{"formula": "bare Ir(111)", "case": "surface Ir atom (bonded to 2 H and 9 Ir; 0.1 Å above the adsorbate-free surface's top heavy atom) beside reacted H2 (split into 2 × H (on Ir)), coverage 0.98 per nm²", "xc": "r2SCAN ΔSCF on r2SCAN+rVV10 geometries", "remark": "other products may be lower", "Fermi-referenced Ir 4f7/2 XPS binding energy calibrated to a single measured peak [eV]": 60.34, "binding energy offset of the iridium 4f7/2 photoemission peak from the substrate's own peak [eV]": -0.47, "Ir 4f7/2 XPS shift due to initial-state effects, measured from the substrate's own peak [eV]": -0.49, "relaxation contribution to the Ir 4f7/2 chemical shift with respect to the substrate peak [eV]": 0.02}